According to PET-MAD-S 1.6+D3(BJ) (machine-learned potential), aluminum thiophosphate (AlPS$_4$) (P222, No. 16) has a relative total energy (P$\bar{4}$2c phase taken as zero) of 22.33 meV/atom.